rhombohedral Pd2Ca3 in R-3, r2SCAN structure / HSE06 + Boltzmann transport with a constant relaxation time (remark: the same calculation in r2SCAN missed its lab check on Hall coefficients for a constant mean free path; a component's sign depends on the scattering that is assumed) / ordinary Hall coefficient R0 at 295 K in a weak field parallel to a (negative for electron-like carriers) -5.29 ×10⁻¹⁰ m³/C / ordinary Hall resistivity per unit field ρH/B at 295 K for weak B along c (negative for electron-like conduction) -13.2 ×10⁻¹⁰ m³/C / ordinary Hall coefficient R0 in the weak-field limit at 295 K, averaged over directions (negative for electron-like carriers) -7.92 ×10⁻¹⁰ m³/C
rhombohedral Ni12YB6 in R-3m, r2SCAN structure / PBEsol + Boltzmann transport with a constant mean free path (remark: the same calculation in r2SCAN missed its lab check) / ordinary Hall coefficient R0 at 295 K in a weak field parallel to a (negative for electron-like carriers) -1.09 ×10⁻¹⁰ m³/C / ordinary Hall resistivity per unit field ρH/B at 295 K for weak B along c (negative for electron-like conduction) 1.26 ×10⁻¹⁰ m³/C / ordinary Hall coefficient R0 in the weak-field limit at 295 K, averaged over directions (negative for electron-like carriers) -0.308 ×10⁻¹⁰ m³/C